Simulation summary

1. Mg2Al2Te4Se in P-3m1, +1% uniaxial strain along [1-100]: vdW-DF (remark: without LO-TO splitting) top zone-centre optical mode 385 cm⁻¹
2. RbCd4P2Bi in R-3m, No. 166: MACE-MPA-0 (machine-learned potential) average volume per atom 29 Å^3/atom